Calculated properties

Q: What does r2SCAN+rVV10 give for MoVTe4 (P-3m1)?
A: The largest local spin magnetic moment μ_spin is 1.242 μ_B.

Q: What does r2SCAN give for RbKMoCl4Br2 (C2)?
A: The largest local spin magnetic moment μ_spin is 1.502 μ_B.

Task: estimate the HSE12s result for CrSb3S8 (R-3m).
Answer: largest local spin magnetic moment μ_spin 2.912 μ_B

Q: What does r2SCAN+rVV10 give for Mg4NiO5(100) (C2/m) (thickness t = 4.3 Å)?
A: The largest local spin magnetic moment μ_spin is 1.212 μ_B.

Task: estimate the GAM result for ZnMoF6 (R-3).
Answer: largest local spin magnetic moment μ_spin 1.758 μ_B

Q: What does r2SCAN give for BaCoTe2O8(100) (C2/m) (thickness t = 4.2 Å)?
A: The largest local spin magnetic moment μ_spin is 0.753 μ_B.

Q: What does optB88-vdW+U give for Ba2UMnS4O2 (I4/mmm)?
A: The largest local spin magnetic moment μ_spin is 4.479 μ_B.

Task: estimate the AM05 result for substitutional carbon on the oxygen site (site 3 of 3) in CaV2O6 (C2/m) (site fraction 1/18) (remark: doubtful: differences from other cells or methods may come from unequal k-meshes, smearings or other settings).
Answer: largest local spin magnetic moment μ_spin 0.756 μ_B

Task: estimate the r2SCAN result for RbHoS2(11-20) (R-3m) (thickness t = 4.0 Å) (remark: not the ground state).
Answer: largest local spin magnetic moment μ_spin 3.959 μ_B

Task: estimate the PBEsol result for ScNi2AsO6 (R3).
Answer: largest local spin magnetic moment μ_spin 1.415 μ_B

Task: estimate the LDA result for BaMgLaRuO6 (I-4) (remark: not the ground state).
Answer: largest local spin magnetic moment μ_spin 0.000 μ_B

Q: What does HSE06 give for a sheet of TiCo2Se3 (P21/m) (2 layers)?
A: The largest local spin magnetic moment μ_spin is 2.130 μ_B.